First-principles data

Within HSE06 (partly with r²SCAN force constants) + T-matrix and Boltzmann transport, Zn on C's site in 3C-SiC [F-43m] (charge +4, Zn relaxed off the site, like an interstitial beside a vacancy, no free-carrier scattering, 1e20 defects/cm³, 300 K, relaxation-time approximation) (remark: the same calculation in r2SCAN missed its lab check on dopants that give free carriers; the defect's scattering is probably a little low; may not be converged in the phonon mesh; from a small supercell, whose images affect the defect strongly) is found to have a frequency below which phonons carry 50% of the heat of 1.9 THz and a MFP at the 50% point of the phonon thermal conductivity accumulation function of 3500 nm.